Calculations on 2H-WSe2 (P63/mmc) (+3% biaxial strain in the (0001) plane) with GW (G0W0 from HSE06) yield a calculated band gap E_g of 1.2 eV. In experiments on unstrained WSe2 (layer-type, P63/mmc), the band gap is 1.2 eV.

With DFT (r2SCAN), we obtain for CdMoO8SrW (I-4) a lowest zone-centre optic mode frequency (negative when imaginary) of 85.88 cm^-1.

Calculations on Ba2Rh (P-3m1) (in the unit cell of Ba2Au) with TPSS yield a calculated band gap E_g of 0.0 eV.

With DD-r2SCANH, we obtain for BeMg3S4 (R-3m) a calculated band gap E_g of 3.9 eV.

With HSE06+BSE, we obtain for ClH2LuO2 (P21/m) (remark: doubtful) a lowest direct exciton binding energy of 1.318 eV, an optical gap (lowest bright exciton) of 5.214 eV and a refractive index at λ = 589 nm from the Bethe–Salpeter equation of 1.885.

With PET-OMAD-S (machine-learned potential), we obtain for ordered In0.4Ga0.4Al0.2P (I-4m2) a V/N of 22 Å3/atom.

With DFT (r2SCAN), we obtain for Sn5Si3 (Cm) a formation energy per atom of 0.1 eV per atom.

Calculations on C2CuGaHf4 (P-6m2) with SevenNet-0 (machine-learned potential) yield an arithmetic mean of the Voigt and Reuss shear moduli of 54.36 GPa, an E_Hill of 142.8 GPa, an elastic constant C11 of 208.2 GPa, an elastic constant C12 of 87.15 GPa, an elastic constant C13 of 95.45 GPa and an elastic constant C33 of 179.0 GPa.

With hybrid DFT (HSE06), we obtain for Pt3Ag (P4/mmm) a N(E) within ~0.2 eV of E_F of 0.936 states/eV per atom and a mean carrier speed at the Fermi energy of 4.426 10⁵ m/s.

With PET-OMat-S (machine-learned potential), we obtain for ordered In0.5Al0.5P (I-42d) (biaxially strained by +3% in the (001) plane) a V/N of 24 Å3/atom.

With DFT (PBEsol), we obtain for Ti2MoC (C2/m) a V/N of 13 Å3/atom.

Calculations on Ga3O7V (R3m) with DFT (r2SCAN) yield a V/N of 12 Å3/atom.